First-principles data

amorphous InGaZnO4 (cooled at 3 K/ps), O atom (bonded to 1 In and 2 Zn; 2.98 Å from the defect) at interstitial H (charge +1; as a hydroxyl; nearest metals Ga at 2.4 Å, In at 2.6 Å, Zn at 2.7 Å, Zn at 2.7 Å and Ga at 2.9 Å) by r2SCAN (remark: not checked against measurements; a learned potential made the glass; without the cell's charged background, about 0.2 eV higher per unit of positive charge; with the core hole its sign may differ) => initial-state O 1s binding energy relative to the average for oxygen in the defect-free film -0.02 eV, initial-state chemical shift of the O 1s XPS binding energy from the same atom's defect-free value 0.25 eV